When the step edge parallel to [011̄] (vicinal tilt toward (111)) between (211) terraces of W (Im3̄m) (obtained from the unreconstructed stepped (855) surface with single-layer steps and 11.8 Å terraces) is calculated with DFT (PBEsol), the E_step(unrelaxed) − E_step(relaxed) per step period is 154 meV, the number of extra broken bonds per step period relative to the terraces (3.28 Å cutoff) is 1.33, the periodicity L along the step direction is 4.46 angstrom and the ledge height is 1.29 angstrom.

When the [11̄2] step on the (110) surface of Rh (Fm3̄m) (obtained from the unreconstructed stepped (11 9 1̄) surface with single-layer steps and 10.9 Å terraces) is calculated with DFT (PBEsol), the E_step(unrelaxed) − E_step(relaxed) per step period is 26 meV, the number of extra broken bonds per step period relative to the terraces (3.20 Å cutoff) is 1, the periodicity L along the step direction is 4.62 angstrom and the ledge height is 1.33 angstrom.

When the close-packed ledge of type B (triangular microfacet) on the (111) surface, Ti-terminated, of TiN (titanium nitride) (Fm3̄m) (unreconstructed monolayer-high step on vicinal (332) with 13.8 Å wide terraces, second most favorable edge termination in PBEsol at the midpoint of the chemical potential range, 2-fold Ti as its least coordinated atom, N-deficient by 0.33 atoms per step repeat compared with bulk plus terraces) is calculated with DFT (PBEsol), the E_step(unrelaxed) − E_step(relaxed) per step period is 178 meV, the number of extra broken bonds per step period relative to the terraces (2.53 Å cutoff) is 2, the periodicity L along the step direction is 2.98 angstrom and the ledge height is 2.43 angstrom.